Computed values

- 3C-SiC, substitutional vanadium impurity at the silicon site, ground-state configuration in each charge state: r²SCAN (remark: not checked against measurements) diagonal component of the isotropic elastic dipole tensor, P_11 = P_22 = P_33 (charge state +1, E_F at VBM, positive for lattice expansion) 3.0 eV
- diamond-cubic Ge (Fd-3m), Be on Ge's site, in its lowest form at each charge: r²SCAN diagonal component of the isotropic elastic dipole tensor, P_11 = P_22 = P_33 (charge state -2, E_F at VBM, positive for lattice expansion) -4.5 eV
- bcc Nb, substitutional lithium: PBEsol (remark: a doubtful electronic state; this method missed its lab check) principal value of the isotropic elastic dipole tensor, P (positive = expansive) -3.3 eV
- zinc-blende GaSb (F-43m), Ga on Sb's site, in its lowest form at each charge: r²SCAN (remark: not checked against measurements) diagonal component of the isotropic elastic dipole tensor, P_11 = P_22 = P_33 (charge state -2, E_F at VBM, positive for lattice expansion) -3.1 eV